Calculated properties

transition-state theory on ωB97M-V//r²SCAN+rVV10 run on amorphous HfO2 surface with an OH density of 6.7 nm⁻², reaction C6H15OSi* + H2O → C6H16OSi + OH* at a full inhibitor layer of butyl(dimethylamino)dimethylsilane (bound by SiMe2(nBu)(NMe2) + H* → SiC6H15* + C2H7N; 2.5 per nm²), 1.19 nm² periodic slab, gas held at 10 Pa (remark: r2SCAN+rVV10 missed its lab check on layers' densities and losses; crowded by its periodic images; one patch of a glass that a learned potential made) finished: Arrhenius activation energy of the reaction from the adsorbed state at 250 °C = 0.73 eV, decadic logarithm of the rate coefficient in s⁻¹ for reaction out of the adsorbed state at 250 °C = 6.1, log10 of the probability of reaction per gas-surface collision at 250 °C = -4.9
transition-state theory on optB88-vdW//r²SCAN+rVV10 run on clean Ru(0001), reaction HfCp2Me2 → C12H15Hf* + H* (by C-H scission; HfCp2Me2 = bis(cyclopentadienyl)dimethylhafnium) at a full inhibitor layer of butanethiol (bound by BuSH → C4H9S* + ½ H2; 5.7 per nm²), less one molecule per cell,, 1.57 nm² periodic slab, gas held at 10 Pa (remark: not checked against measurements; an unconfirmed saddle; the inhibitors move aside, over an unknown barrier; with estimated vibrations) finished: Arrhenius activation energy of the reaction from the adsorbed state at 250 °C = 1.88 eV, decadic logarithm of the rate coefficient in s⁻¹ for reaction out of the adsorbed state at 250 °C = -7.5, log10 of the reverse rate constant in s⁻¹ at 250 °C = 5.3, log10 of the probability of reaction per gas-surface collision at 250 °C = -17.8
transition-state theory on r²SCAN+rVV10 run on bare W(110), reaction Hf(NMe2)4 → C8H23HfN4* + H* (by C-H scission; Hf(NMe2)4 = tetrakis(dimethylamido)hafnium) at a full inhibitor layer of (dimethylamino)dimethyl(3,3,3-trifluoropropyl)silane (bound by SiMe2(C2H4CF3)(NMe2) → SiC6H13NF3* + CH3*; 1.3 per nm²), less one molecule per cell,, 1.48 nm² cell, gas at 10 Pa (remark: not checked against measurements; with estimated vibrations) finished: Arrhenius activation energy of the reaction from the adsorbed state at 250 °C = 0.38 eV, log10 of the first-order pre-exponential factor for reaction of the adsorbed species in s⁻¹ at 250 °C = 13.1, decadic logarithm of the rate coefficient in s⁻¹ for reaction out of the adsorbed state at 250 °C = 9.4, log10 of the reverse rate constant in s⁻¹ at 250 °C = 0.3, log10 of the probability of reaction per gas-surface collision at 250 °C = 0.0
transition-state theory on r²SCAN+rVV10 run on amorphous TiO2 with 4.1 OH per nm², carrying the product of O-H* + Mo(NtBu)2(NMe2)2 → O-Mo(NtBu)2(NMe2)* + HNMe2, reaction Mo(NtBu)2(NMe2)* + H2 → MoH(NtBu)2* + HNMe2 (with further changes of bonds), 1.46 nm² cell, gas at 10 Pa (remark: not checked against measurements; one patch of a glass that a learned potential made; other bonds change too; the precursor's own reaction is doubtful) finished: Arrhenius activation energy of the reaction from the adsorbed state at 250 °C = 0.46 eV, log10 of the first-order pre-exponential factor for reaction of the adsorbed species in s⁻¹ at 250 °C = 11.2, decadic logarithm of the rate coefficient in s⁻¹ for reaction out of the adsorbed state at 250 °C = 6.8, log10 of the reverse rate constant in s⁻¹ at 250 °C = 4.4, Arrhenius activation energy of the gaseous product's desorption step, 250 °C = 0.98 eV, log10 of the product desorption prefactor in s⁻¹ (250 °C) = 17.4
transition-state theory on rev-vdW-DF2//r²SCAN+rVV10 run on dried amorphous SiO2, with strained, exposed Si and 1.4 free OH per nm², reaction O-H* + RuCp2 → O-Ru(C5H5)* + CpH (RuCp2 = bis(cyclopentadienyl)ruthenium), 1.45 nm² cell, gas at 10 Pa (remark: this method missed its lab check on sticking probabilities; one patch of a glass that a learned potential made; the slab has a lower form) finished: Arrhenius activation energy of the reaction from the adsorbed state at 250 °C = 1.80 eV, decadic logarithm of the rate coefficient in s⁻¹ for reaction out of the adsorbed state at 250 °C = -5.2, log10 of the reverse rate constant in s⁻¹ at 250 °C = 6.8, log10 of the probability of reaction per gas-surface collision at 250 °C = -17.7
transition-state theory on optB88-vdW//r²SCAN+rVV10 run on clean Cu(111), reaction HfCp(OMe)3 → Hf(C5H5)(OMe)2* + OMe* (HfCp(OMe)3 = (cyclopentadienyl)trimethoxohafnium) at a full inhibitor layer of butanethiol (bound by BuSH → C4H9S* + ½ H2; 6.1 per nm²), less one molecule per cell,, 1.48 nm² periodic slab, gas held at 10 Pa (remark: not checked against measurements; the inhibitors move aside, over an unknown barrier; with estimated vibrations) finished: Arrhenius activation energy of the reaction from the adsorbed state at 250 °C = 2.99 eV, decadic logarithm of the rate coefficient in s⁻¹ for reaction out of the adsorbed state at 250 °C = -18.3, log10 of the forward turnover frequency in s⁻¹ at 250 °C, neglecting the reverse reaction = -23.5
transition-state theory on r²SCAN+rVV10 run on Si0.5Ge0.5(100) surface with each dimer's Si bearing OH and its Ge bearing H, on alternate sides of the dimer row, reaction O-H* + MoCl5 → O-MoCl4* + HCl at a full inhibitor layer of (dimethylamino)trimethylsilane (bound by SiMe3(NMe2) + H* → SiC3H9* + C2H7N; 3.3 per nm²), less one molecule per cell,, 1.22 nm² periodic slab, gas held at 10 Pa (remark: not checked against measurements; an electron may have moved between the precursor and the surface; one random arrangement of the alloy; with estimated vibrations) finished: Arrhenius activation energy of the reaction from the adsorbed state at 400 °C = 0.82 eV, log10 of the first-order pre-exponential factor for reaction of the adsorbed species in s⁻¹ at 400 °C = 11.6, decadic logarithm of the rate coefficient in s⁻¹ for reaction out of the adsorbed state at 400 °C = 5.5, log10 of the reverse rate constant in s⁻¹ at 400 °C = 7.1, log10 of the probability of reaction per gas-surface collision at 400 °C = -3.6
transition-state theory on optB88-vdW//r²SCAN+rVV10 run on distorted cubic TaN(100), bare, reaction MoCl5 → MoCl4* + Cl* at a full inhibitor layer of pyridine (bound by pyridine → C5H4N* + ½ H2; 5.2 per nm²), less one molecule per cell,, 1.54 nm² periodic slab, gas held at 10 Pa (remark: not checked against measurements; each molecule is taken to wait as the bound ion; from a constrained structure, not a true saddle; the adsorbed precursor is ionized, so this holds only at about one per cell; the ideal slab's distortion is peculiar to this cell; the top may be a constrained point on the way into the layer; with estimated vibrations) finished: Arrhenius activation energy of the reaction from the adsorbed state at 400 °C = 0.23 eV, decadic logarithm of the rate coefficient in s⁻¹ for reaction out of the adsorbed state at 400 °C = 10.4
transition-state theory on optB88-vdW//r²SCAN+rVV10 run on bare TiN(100), reaction [C2H5S2]* + Ru(tmm)(CO)3 → [C2H5S2]Ru(tmm)(CO)2* + CO (Ru(tmm)(CO)3 = tricarbonyl(trimethylenemethane)ruthenium) at a full inhibitor layer of 1,2-ethanedithiol (bound by ethanedithiol → C2H5S2* + ½ H2; 3.4 per nm²), less one molecule per cell,, 1.78 nm² cell, gas at 10 Pa (remark: not checked against measurements; a higher saddle may lie on the way; an unconfirmed saddle; the reference layer relaxed to a lower form; with estimated vibrations) finished: Arrhenius activation energy of the reaction from the adsorbed state at 250 °C = 1.69 eV, decadic logarithm of the rate coefficient in s⁻¹ for reaction out of the adsorbed state at 250 °C = -3.2, log10 of the probability of reaction per gas-surface collision at 250 °C = -12.8
transition-state theory on HSE06-D3(BJ)//r²SCAN+rVV10 run on amorphous Ta2O5 with 4.7 OH per nm², reaction C2H5O* + H2 → EtOH + H* at a full inhibitor layer of ethanol (bound by EtOH + OH* → C2H5O* + H2O; 4.7 per nm²), 1.27 nm² cell, gas at 10 Pa (remark: r2SCAN+rVV10 missed its lab check on layers' densities and losses; a higher saddle may lie on the way; an unconfirmed saddle; one patch of a glass that a learned potential made; the slab has a lower form; with estimated vibrations) finished: Arrhenius activation energy of the reaction from the adsorbed state at 250 °C = 1.19 eV, decadic logarithm of the rate coefficient in s⁻¹ for reaction out of the adsorbed state at 250 °C = 0.3, log10 of the probability of reaction per gas-surface collision at 250 °C = -15.4
transition-state theory on rev-vdW-DF2//r²SCAN+rVV10 run on clean Pt(111), reaction Hf(MeCp)2Me(OMe) → Hf(MeCp)2(OMe)* + Me* (Hf(MeCp)2Me(OMe) = methoxo(methyl)bis(methylcyclopentadienyl)hafnium), 1.07 nm² periodic slab, gas held at 10 Pa (remark: this method missed its lab check on sticking probabilities; a higher saddle may lie on the way; an approximate top, which may be no true saddle; its electronic state is in doubt; the saddle may be that of another motion; with estimated vibrations) finished: Arrhenius activation energy of the reaction from the adsorbed state at 250 °C = 0.32 eV, decadic logarithm of the rate coefficient in s⁻¹ for reaction out of the adsorbed state at 250 °C = 10.0, log10 of the reverse rate constant in s⁻¹ at 250 °C = -4.2, log10 of the probability of reaction per gas-surface collision at 250 °C = 0.0
transition-state theory on r²SCAN+rVV10 run on bare Mo(110), reaction Si(OH)(OtBu)3 → Si(OtBu)3* + OH* (Si(OH)(OtBu)3 = tris(tert-butoxy)(hydroxy)silane) at a full inhibitor layer of butanethiol (bound by BuSH → C4H9S* + ½ H2; 5.9 per nm²), less one molecule per cell,, 1.54 nm² cell, gas at 10 Pa (remark: not checked against measurements; a structure isn't fully relaxed; a surface atom is drawn up, over an unknown barrier; from a constrained structure, not a true saddle; with estimated vibrations) finished: Arrhenius activation energy of the reaction from the adsorbed state at 250 °C = 7.52 eV, log10 of the first-order pre-exponential factor for reaction of the adsorbed species in s⁻¹ at 250 °C = 12.2, decadic logarithm of the rate coefficient in s⁻¹ for reaction out of the adsorbed state at 250 °C = -60.3, log10 of the probability of reaction per gas-surface collision at 250 °C = -73.7
transition-state theory on r²SCAN+rVV10 run on wurtzite CoO(0001) with 5.7 bridging OH per nm² (a model of native cobalt oxide), reaction O-H* + HfCl4 → O-HfCl3* + HCl at a full inhibitor layer of butylphosphonic acid (bound by BuPO3H2 → PC4H10O3* + H*; 2.8 per nm²), less one molecule per cell,, 1.40 nm² periodic slab, gas held at 10 Pa (remark: not checked against measurements; from a constrained structure, not a true saddle; with estimated vibrations) finished: Arrhenius activation energy of the reaction from the adsorbed state at 250 °C = 1.79 eV, log10 of the first-order pre-exponential factor for reaction of the adsorbed species in s⁻¹ at 250 °C = 13.1, decadic logarithm of the rate coefficient in s⁻¹ for reaction out of the adsorbed state at 250 °C = -4.1, log10 of the probability of reaction per gas-surface collision at 250 °C = 0.0
transition-state theory on rev-vdW-DF2//r²SCAN+rVV10 run on (2×1)-reconstructed Si(100) with each dimer capped by one OH and one H (OH groups all on the same side of the row), reaction O-H* + HfCl4 → O-HfCl3* + HCl at a full inhibitor layer of (dimethylamino)trimethylsilane (bound by SiMe3(NMe2) + H* → SiC3H9* + C2H7N; 3.4 per nm²), less one molecule per cell,, 1.18 nm² periodic slab, gas held at 10 Pa (remark: not checked against measurements; from a constrained structure, not a true saddle; with estimated vibrations) finished: Arrhenius activation energy of the reaction from the adsorbed state at 250 °C = 0.95 eV, decadic logarithm of the rate coefficient in s⁻¹ for reaction out of the adsorbed state at 250 °C = 3.9, log10 of the probability of reaction per gas-surface collision at 250 °C = -6.5
transition-state theory on rev-vdW-DF2//r²SCAN+rVV10 run on amorphous WO3 with 4.1 OH per nm² (a model of tungsten's native oxide), carrying the product of O-H* + Mo(NMe2)4 → O-Mo(NMe2)3* + HNMe2, reaction Mo(NMe2)3* + H2 → MoH(NMe2)2* + HNMe2, 1.46 nm² periodic slab, gas held at 10 Pa (remark: not checked against measurements; one patch of a glass that a learned potential made; the precursor's own reaction is doubtful) finished: Arrhenius activation energy of the reaction from the adsorbed state at 250 °C = 0.91 eV, decadic logarithm of the rate coefficient in s⁻¹ for reaction out of the adsorbed state at 250 °C = 1.1, log10 of the reverse rate constant in s⁻¹ at 250 °C = 5.3, Arrhenius activation energy of the gaseous product's desorption step, 250 °C = 1.05 eV, 250 °C desorption rate constant of the gaseous product, as log10(k/s⁻¹) = 7.2, log10 of the probability of reaction per gas-surface collision at 250 °C = -11.7
transition-state theory on r²SCAN+rVV10 run on non-crystalline Si3N4 with 4.3 NH2 and 4.3 NH groups per square nanometre and WF5 grafted onto N by reaction of WF6 with a surface N-H group (HF released), reaction WF5* + H2 → WHF4* + HF, 1.16 nm² periodic slab, gas held at 10 Pa (remark: not checked against measurements; its edge-sharing tetrahedra may be unusually reactive; one patch of a glass that a learned potential made; the precursor's own reaction is doubtful; the slab has a lower form) finished: Arrhenius activation energy of the reaction from the adsorbed state at 250 °C = 1.30 eV, log10 of the first-order pre-exponential factor for reaction of the adsorbed species in s⁻¹ at 250 °C = 11.9, decadic logarithm of the rate coefficient in s⁻¹ for reaction out of the adsorbed state at 250 °C = -0.6, log10 of the reverse rate constant in s⁻¹ at 250 °C = 10.9, Arrhenius activation energy of the gaseous product's desorption step, 250 °C = 0.60 eV, log10 of the product desorption prefactor in s⁻¹ (250 °C) = 15.0
transition-state theory on r²SCAN+rVV10 run on model Ru native oxide: disordered RuO2 overlayer on Ru(0001), 3.8 OH per nm², reaction [C4H11O3P]* + Ru(tmm)(CO)3 → [C4H11O3P]Ru(tmm)(CO)2* + CO (Ru(tmm)(CO)3 = tricarbonyl(trimethylenemethane)ruthenium) at a full inhibitor layer of butylphosphonic acid (bound by BuPO3H2 + OH* → PC4H10O3* + H2O; 3.8 per nm²), 1.57 nm² periodic slab, gas held at 10 Pa (remark: not checked against measurements; one patch of a glass that a learned potential made; with estimated vibrations) finished: Arrhenius activation energy of the reaction from the adsorbed state at 250 °C = 1.73 eV, log10 of the first-order pre-exponential factor for reaction of the adsorbed species in s⁻¹ at 250 °C = 12.8, decadic logarithm of the rate coefficient in s⁻¹ for reaction out of the adsorbed state at 250 °C = -3.9, log10 of the reverse rate constant in s⁻¹ at 250 °C = 6.2, Arrhenius activation energy of the gaseous product's desorption step, 250 °C = 0.45 eV, log10 of the product desorption prefactor in s⁻¹ (250 °C) = 14.3
transition-state theory on HSE06-D3(BJ)//r²SCAN+rVV10 run on hydroxylated m-ZrO2(-111) with 4.5 × 10¹⁴ bridging OH/cm², reaction [C2H3O2]* + HfCl4 → Cl* + [C2H3O2]HfCl3* at a full inhibitor layer of acetic acid (bound by AcOH + OH* → C2H3O2* + H2O; 4.5 per nm²), less one molecule per cell,, 1.33 nm² periodic slab, gas held at 10 Pa (remark: not checked against measurements; a higher saddle may lie on the way; an unconfirmed saddle; with estimated vibrations) finished: Arrhenius activation energy of the reaction from the adsorbed state at 250 °C = 0.26 eV, decadic logarithm of the rate coefficient in s⁻¹ for reaction out of the adsorbed state at 250 °C = 10.6, log10 of the forward turnover frequency in s⁻¹ at 250 °C, neglecting the reverse reaction = 4.1
transition-state theory on ωB97M-V//r²SCAN+rVV10 run on amorphous Al2O3 with 7.2 OH per nm², reaction O-H* + ZnEt2 → O-ZnEt* + C2H6 (ZnEt2 = diethylzinc) at a full inhibitor layer of (dimethylamino)trimethylsilane (bound by SiMe3(NMe2) + H* → SiC3H9* + C2H7N; 2.7 per nm²), 1.11 nm² cell, gas at 10 Pa (remark: not checked against measurements; one patch of a glass that a learned potential made; the slab has a lower form; with estimated vibrations) finished: Arrhenius activation energy of the reaction from the adsorbed state at 250 °C = 0.71 eV, decadic logarithm of the rate coefficient in s⁻¹ for reaction out of the adsorbed state at 250 °C = 5.2, log10 of the reverse rate constant in s⁻¹ at 250 °C = -3.9, 250 °C desorption rate constant of the gaseous product, as log10(k/s⁻¹) = 12.4, log10 of the probability of reaction per gas-surface collision at 250 °C = -5.0
transition-state theory on optB88-vdW//r²SCAN+rVV10 run on Ge(100)-2×1:H, with a single H on every dimer atom, reaction Ge-H* + Hf(NMe2)4 → Ge-Hf(NMe2)3* + HNMe2 (Hf(NMe2)4 = tetrakis(dimethylamido)hafnium), 1.28 nm² periodic slab, gas held at 10 Pa (remark: r2SCAN+rVV10 missed its lab check on sticking probabilities) finished: Arrhenius activation energy of the reaction from the adsorbed state at 250 °C = 0.25 eV, decadic logarithm of the rate coefficient in s⁻¹ for reaction out of the adsorbed state at 250 °C = 10.2, log10 of the reverse rate constant in s⁻¹ at 250 °C = 11.3, log10 of the probability of reaction per gas-surface collision at 250 °C = -1.6
transition-state theory on r²SCAN+rVV10 run on model native oxide of Cu: Cu2O(100), bridging OH coverage 5.6 per nm², reaction Ru(EtCp)2 → C14H17Ru* + H* (by C-H scission, and then H2O leaves to the gas; Ru(EtCp)2 = bis(ethylcyclopentadienyl)ruthenium) at a full inhibitor layer of 3-hexyne (bound by hexyne + H* → C6H11*; 2.8 per nm²), less one molecule per cell,, 1.43 nm² periodic slab, gas held at 10 Pa (remark: not checked against measurements; with estimated vibrations) finished: Arrhenius activation energy of the reaction from the adsorbed state at 250 °C = 1.51 eV, log10 of the first-order pre-exponential factor for reaction of the adsorbed species in s⁻¹ at 250 °C = 13.5, decadic logarithm of the rate coefficient in s⁻¹ for reaction out of the adsorbed state at 250 °C = -1.1, log10 of the reverse rate constant in s⁻¹ at 250 °C = 11.8, log10 of the probability of reaction per gas-surface collision at 250 °C = -9.9
transition-state theory on ωB97M-V//r²SCAN+rVV10 run on hydroxylated rutile SnO2(110), with 4.7 terminal OH and 4.7 bridging OH per nm², reaction O-H* + RuO4 → O-RuO3(OH)*, 1.29 nm² cell, gas at 10 Pa (remark: r2SCAN+rVV10 missed its lab check on sticking probabilities; its electronic state is in doubt; sensitive to the slab's thickness) finished: Arrhenius activation energy of the reaction from the adsorbed state at 250 °C = 1.16 eV, decadic logarithm of the rate coefficient in s⁻¹ for reaction out of the adsorbed state at 250 °C = -0.2, log10 of the forward turnover frequency in s⁻¹ at 250 °C, neglecting the reverse reaction = -8.1